DFT-PBEsol predicts that Ni-doped Σ11 (113)[1-10] symmetric tilt grain boundary in fcc Cu (areal solute density 1/0.85 nm⁻²) (remark: only its sign in r2SCAN was checked against measurements) has a ΔW_sep per solute atom (Rice-Wang), solute at the most stable site of either fracture surface, negative for embrittlement of -0.03 eV.

RPBE gives Re at the bcc Mo Σ17 (530)[001] symmetric tilt grain boundary (areal solute density 1/0.87 nm⁻²) (remark: only its sign in r2SCAN was checked against measurements) a solute-induced change in the work of separation per solute atom in the Rice-Wang model, solute staying where cleavage leaves it (negative = embrittling) of 0.46 eV.

RPBE predicts that W substituting for Al at the Σ3 (112)[1-10] symmetric tilt grain boundary in CsCl-type RuAl (one solute atom per 0.87 nm²) (remark: not checked against measurements) has a solute-induced change in the work of separation per solute atom in the Rice-Wang model, solute staying where cleavage leaves it (negative = embrittling) of 1.06 eV.

RPBE gives N-doped Σ7 (21-30)[0001] symmetric tilt grain boundary of hcp Ru (areal solute density 1/0.61 nm⁻²) (remark: only its sign in r2SCAN was checked against measurements; a lower, rearranged form isn't counted; the host has moments that may be an artifact) a ΔW_sep per solute atom (Rice-Wang), solute at the most stable site of either fracture surface, negative for embrittlement of -1.14 eV.

DFT-PBEsol gives aluminum impurity at the CSL Σ3 (112)[1-10] symmetric tilt boundary in face-centred cubic iridium (areal solute density 1/0.72 nm⁻²) (remark: only its sign in r2SCAN was checked against measurements) a solute-induced change in the work of separation per solute atom in the Rice-Wang model, solute staying where cleavage leaves it (negative = embrittling) of -0.46 eV.

RPBE gives P substituting for Mo at the (112)[1-10] symmetric tilt grain boundary in C11b MoSi2 (one solute atom per 0.82 nm²) (remark: not checked against measurements) a ΔW_sep per solute atom (Rice-Wang), solute at the most stable site of either fracture surface, negative for embrittlement of -1.94 eV.

DFT-PBEsol gives ruthenium at the coincidence-lattice interface of rhodium (111) with the titanium-terminated (111) face of TiN (one solute per 1.00 nm² of interface, lattice-matched at 16:13 surface cells with a 13.9° twist, mismatch strain of -0.4% and -0.4% taken up by TiN) (remark: the same calculation in r2SCAN missed its lab check; an idealized interface, with no sites tried inside the TiN; the conductor would break within itself first) a solute-induced change in the work of separation per solute atom in the Rice-Wang model, solute on the Rh side after fracture (negative = embrittling) of -0.18 eV.

DFT-r2SCAN gives interstitial B at the Σ3 (112)[1-10] symmetric tilt grain boundary in fluorite CoSi2 (areal solute density 1/1.04 nm⁻²) (remark: not checked against measurements; the fracture surfaces are metastable) a solute-induced change in the work of separation per solute atom in the Rice-Wang model, solute staying where cleavage leaves it (negative = embrittling) of -0.56 eV, a change in ideal work of separation per area, solute remaining where cleavage leaves it of -0.09 J/m^2 and a free surface segregation energy of an interstitial solute relative to bulk CoSi2, solute left in place on cleaving (< 0 when bound) of -2.06 eV.

DFT-r2SCAN predicts that interstitial N at the coincidence interface of tetragonal MoSi2(110) with Ti(0001) (Γ = 1/0.71 atoms/nm², 4:9 interface supercell, twisted by 0.1°, Ti lattice strained 2.8% and 2.5%) (remark: this method missed its lab check; an idealized interface, with no sites tried inside the Ti; the conductor would break within itself first) has a solute-induced change in the work of separation per solute atom in the Rice-Wang model, solute on the Ti side after fracture (negative = embrittling) of -0.59 eV and a change in work of separation per unit area (solute on the Ti fracture surface) of -0.13 J/m^2.